According to r²SCAN+rVV10, atomic N adsorbed on fluorinated monoclinic ZrO2(001), with 7.5 bridging F per nm² (coverage of 0.93 nm⁻²) (remark: a bond of the surface opens) has a deformation energy of the surface of 4.74 eV, an E_int between the deformed adsorbate and surface of -6.39 eV, a non-local dispersion part of the adsorption energy of -0.11 eV, a ΔZPE of adsorption of 0.12 eV and a maximum harmonic frequency of the adsorbate of 1386 cm^-1. At the r²SCAN+rVV10 level, Mo(CO)6/TiN(111) (Ti-terminated, clean) (molecular adsorption, coverage 1.08 nm⁻²) (remark: the slab's magnetism is unchecked; the slab's magnetism is probably much exaggerated) shows a deformation energy of the surface of 2.24 eV, an adsorbate strain energy (distortion/interaction analysis) of 14.43 eV, an E_int between the deformed adsorbate and surface of -26.72 eV and a non-local dispersion part of the adsorption energy of -1.04 eV. According to r²SCAN+rVV10, Ru(EtCp)2 adsorbed on bare Ge(100), with buckled dimers (p(2×2)) (coverage 0.78 per nm², intact) (remark: partly dissociated, with a bond stretched by over 18%) has a deformation energy of the surface of 1.55 eV, an adsorbate strain energy (distortion/interaction analysis) of 4.15 eV, an E_int between the deformed adsorbate and surface of -7.24 eV and a non-local dispersion part of the adsorption energy of -0.98 eV. According to r²SCAN+rVV10, SiMe3(NHSiMe3) adsorbed on hydroxylated hexagonal La2O3(0001), with 10.0 OH per nm² (molecular adsorption, coverage 0.83 nm⁻²) (remark: one of several forms of this termination; the surface is metastable, as it has a lower form; a bond of the surface opens) has a deformation energy of the surface of 0.15 eV, an adsorbate strain energy (distortion/interaction analysis) of 0.07 eV, an E_int between the deformed adsorbate and surface of -1.25 eV and a non-local dispersion part of the adsorption energy of -0.60 eV. At the r²SCAN+rVV10 level, WCl5 adsorbed on the hydroxylated bixbyite In2O3 (111) surface (3.4 bridging OH nm⁻²) (molecular adsorption, coverage 0.56 nm⁻²) (remark: the gap nearly closes, so it's sensitive to the cell and method; a bond of the surface opens) shows a deformation energy of the surface of 3.73 eV, an adsorbate strain energy (distortion/interaction analysis) of 2.07 eV, an E_int between the deformed adsorbate and surface of -9.54 eV, a non-local dispersion part of the adsorption energy of -0.49 eV, a ΔZPE of adsorption of 0.02 eV and a maximum harmonic frequency of the adsorbate of 374 cm^-1. At the r²SCAN+rVV10 level, Ru(EtCp)2 adsorbed on hydroxylated monoclinic HfO2(-111), with 2.3 terminal OH, 2.3 bridging OH and 2.3 H2O per nm² (coverage 0.76 per nm², intact) shows a deformation energy of the surface of 0.05 eV, an adsorbate strain energy (distortion/interaction analysis) of 0.01 eV, an E_int between the deformed adsorbate and surface of -1.00 eV and a non-local dispersion part of the adsorption energy of -0.62 eV. At the r²SCAN+rVV10 level, atomic N adsorbed on AlN(10-10), with one NH2 on each top Al and one H on each top N (coverage of 1.08 nm⁻²) (remark: at best metastable, as a reacted form is lower in r2SCAN+rVV10) shows a deformation energy of the surface of 0.00 eV, an E_int between the deformed adsorbate and surface of -0.19 eV, a non-local dispersion part of the adsorption energy of -0.08 eV, a ΔZPE of adsorption of 0.01 eV and a maximum harmonic frequency of the adsorbate of 109 cm^-1. At the r²SCAN+rVV10 level, O2 on the α-cristobalite SiO2(101) facet with 4.9 OCH3 moieties per nm² (molecular adsorption, coverage 0.61 nm⁻²) (remark: at best metastable, as a reacted form is lower in r2SCAN+rVV10) shows a deformation energy of the surface of 0.04 eV, an adsorbate strain energy (distortion/interaction analysis) of 0.00 eV, an E_int between the deformed adsorbate and surface of -0.19 eV, a non-local dispersion part of the adsorption energy of -0.13 eV, a ΔZPE of adsorption of 0.02 eV and a maximum harmonic frequency of the adsorbate of 1618 cm^-1.